| crystal | space group | system | functional | result |
|---|---|---|---|---|
| Hf2Zr5NbN8 | P2/m | neutral N vacancy (next to 2 Hf and 4 Zr), 32-atom cell | r2SCAN+D3(BJ) | average DOS within approximately ±0.4 eV of the Fermi level 0.325 states/eV per atom |
| TiSi2-type titanium digermanide | - | (001)-oriented surface, slab thickness = 10.9 Å | r²SCAN | average nearest-neighbor distance 2.619 angstrom; vertical distance between the film's topmost and bottommost nuclei 9.018 angstrom; shortest interatomic contact 2.568 angstrom |
| Pt2Cu intermetallic | Cmcm | - | HSE06 | average DOS within approximately ±0.2 eV of the Fermi level 0.420 states/eV per atom |
| In2NP | P3m1 | C substituting for N (site 2 of 4), 1 in 12 | r²SCAN | cell parameter a 3.832 angstrom; unit cell dimension c 25.65 angstrom; average nearest-neighbor distance at the 4-coordinate dopant site 2.238 angstrom; atomic volume change ΔΩ/Ω_0 0.178 % |